DFT results

| formula | space group | functional | energy of formation [eV/atom] |
|---|---|---|---|
| LiSrPuCl6 | P-31c | r2SCAN+U | -2.5 |